{"compound": "gaseous (CH2SiCl2)2⁺", "system": "doublet, cation of: 1,1,3,3-tetrachloro-1,3-disilacyclobutane", "method": "ωB97X-D3(BJ)", "internuclear distance of the Si–Cl bond [Å]": 1.993, "shortest Si–C bond length [Å]": 1.845, "r_max(Si–C) [Å]": 2.030, "internuclear distance of the C–H bond [Å]": 1.090}